{"formula": "Li2MnTi2S6", "sg": "C2/m", "xc": "r2SCAN", "calculated bandgap energy [eV]": 0.23}
{"formula": "Hf2 La2 O5 S2", "sg": "I4/mmm", "xc": "HSE06", "calculated bandgap energy [eV]": 3.28}
{"formula": "H2 Mn1 O10 P2 V1", "sg": "P-1", "xc": "r2SCAN+U", "calculated bandgap energy [eV]": 1.24}
{"formula": "C18H38FeN14Ni", "sg": "P-1", "xc": "HSE06", "calculated bandgap energy [eV]": 5.24}
{"formula": "As2 Bi1 La6 Sb3", "sg": "C2/m", "xc": "HSE06", "calculated bandgap energy [eV]": 0.00}
{"formula": "Ba12 O19 V4", "sg": "C2/m", "xc": "HSE06", "calculated bandgap energy [eV]": 0.00}
{"formula": "Be1 In2 S4", "sg": "I-42m", "xc": "HSE06", "calculated bandgap energy [eV]": 2.75}
{"formula": "Cl5 K1 Tl2 V1", "sg": "Immm", "xc": "HSE06", "calculated bandgap energy [eV]": 3.40}
{"formula": "Cu1 I1 S3", "sg": "P1", "xc": "HSE06", "calculated bandgap energy [eV]": 2.34}
{"formula": "C20H30Cl2MnN8O4", "sg": "P-1", "xc": "HSE06", "calculated bandgap energy [eV]": 2.36}
{"formula": "Ba1 Cu1 S3 V1", "sg": "Cmcm", "xc": "HSE06", "calculated bandgap energy [eV]": 0.97}
{"formula": "cubic Pb2ScTaO6", "xc": "HSE06", "calculated bandgap energy [eV]": 3.65}
{"formula": "Co1 Cs1 F3", "sg": "C2/m", "xc": "HSE06", "calculated bandgap energy [eV]": 4.82}
{"formula": "Li3Pu3SnS8", "sg": "R-3m", "xc": "HSE06", "calculated bandgap energy [eV]": 0.70}
{"formula": "O7 Te1 Th1 W1", "sg": "P21/c", "xc": "HSE06", "calculated bandgap energy [eV]": 4.57}
{"formula": "orthorhombic epsilon-Ga2O3", "xc": "HSE06", "calculated bandgap energy [eV]": 4.28, "measured": "band gap 4.9 eV (κ)"}
{"formula": "C15H19BBr2Fe", "sg": "P-1", "xc": "r2SCAN+rVV10", "calculated bandgap energy [eV]": 2.29}
{"formula": "Br1 Cl2 Rb1 Sr1", "sg": "P4/mbm", "xc": "r2SCAN+rVV10", "calculated bandgap energy [eV]": 5.29}
{"formula": "Fe1 In2 O8 Pu1", "sg": "Cmmm", "xc": "HSE06", "calculated bandgap energy [eV]": 2.02}
{"formula": "Au4 Cu1 Mg2 Sr1", "sg": "R-3m", "xc": "r2SCAN", "calculated bandgap energy [eV]": 0.00}
{"formula": "L21 LaAu2In", "xc": "r2SCAN", "calculated bandgap energy [eV]": 0.00}
{"formula": "C13H8Cu2N3O4", "sg": "Cc", "xc": "HSE06", "calculated bandgap energy [eV]": 3.13}
{"formula": "Cs2 I5 Sb1", "sg": "I4mm", "xc": "r2SCAN+rVV10", "calculated bandgap energy [eV]": 2.18}
{"formula": "C7H13ClOPdS", "sg": "P-1", "xc": "HSE06", "calculated bandgap energy [eV]": 3.36}
{"formula": "CuPt-ordered GaAlAs2", "xc": "HSE06", "calculated bandgap energy [eV]": 1.72}
{"formula": "Cu2 La1 O5 Sr1", "sg": "P4/mmm", "xc": "HSE06", "calculated bandgap energy [eV]": 1.12}
{"formula": "Br6 Ca1 K1 Ti1", "sg": "C2/c", "xc": "HSE06", "calculated bandgap energy [eV]": 2.67}
{"formula": "Ca1 Cl2 Cu2 O4 Sr2", "sg": "I4/mmm", "xc": "HSE06", "calculated bandgap energy [eV]": 2.54}
{"formula": "C6H18N4O7S2", "sg": "P-1", "xc": "HSE06", "calculated bandgap energy [eV]": 5.44}
{"formula": "Ge3 Ta4 V1", "sg": "I4/mcm", "xc": "r2SCAN", "calculated bandgap energy [eV]": 0.00}
{"formula": "Mn2SnS4", "sg": "Imma", "xc": "HSE06", "calculated bandgap energy [eV]": 0.54}
{"formula": "Cl4 Cs1 Rb3", "sg": "Pm-3m", "xc": "HSE06", "calculated bandgap energy [eV]": 6.09}